Calculated properties

compound	symmetry	system	functional	remark	result	measured
BaCoO2	No. 152	-	LDA	-	magnetic moment 0.7 μB/atom	-
Cd2ZnTe3 (11-20) surface	No. 156	4.6 Å slab	HSE06@PBE	-	calculated smallest valence-to-conduction band gap at the same k-point 2.731 eV	-
GeSi3C3Sn	No. 156	Ga_Ge defect, on 1 of 4 sublattice sites	PBEsol	-	density of states N(E) averaged over approximately EF ± 0.4 eV 0.152 states/eV per atom	-
zinc-blende cadmium monosulfide (110) surface	No. 216	14.4 Å slab	WC	-	ionization energy 6.0 eV	CdS (phase not stated): ionisation energy = 6.7 eV (single crystal, (110) face, 1x1 surface)
silver gallate (11-20) surface	No. 156	6.4 Å slab	MACE-MPA-0 (machine-learned potential)	doubtful: the cells may differ in a second way, such as a distortion that only some of them made, so their differences needn't come from the stated change	surface formation energy 0.1 J/m2	-
SrCaAu4O8	I-4	-	PBEsol	-	polycrystalline shear wave velocity 2.245 km s⁻¹; θD^el 315.4 K	-
In2Al3As3P2	No. 44	-	r2SCAN	doubtful: it includes the strain energy of another functional's geometry	formation enthalpy -0.5 eV/atom	-
ordered Mg0.8Cd0.2O	No. 166	-	SevenNet-l3i5 (machine-learned potential)	-	average volume per atom 10 Å3/atom	-